interstitial H near the interface of amorphous Al2O3 on amorphous In3GaZn2O8, 5.8 Å into the amorphous Al2O3 from interface 1, bonded to 1 O at charge +1, bonded to 2 Al at charge -1 | HSE06 (remark: one site in one model; this method missed its lab check) | isotropic H-1 hyperfine coupling constant of the atom with the largest spin density, charge state 0 1406.7 MHz